Simulation summary

formula  system  method  ⟨d(Al-N)⟩ to the surface before the kick [Å]  Al-F bond length within the group before the kick [Å]  initial net Bader charge of the group [e]  Bader charge on the kicked Al atom before the kick [e]  pre-recoil average Bader net charge of the nitrogen atoms bonded to it [e]
AlN(10-10) terminated by one F per surface Al atom and one H per surface N atom  recoil ejection of AlF from the surface, center-of-mass impulse on AlF along the outward normal, with its Al atom 1.56 Å below the highest atom and 3 Al-N bonds to the substrate, cell area 0.93 nm², T = 0 K  r²SCAN  1.89  1.67  1.58  2.43  -2.28